First-principles data

Lu2Cl3I3 (P-6) / HSE06 / theoretical electronic band gap: 3.02 eV
AlGa3NSb3 (Cm, no. 8) / MACE-MPA-0 (machine-learned potential) / enthalpy of formation: -0.09 eV per atom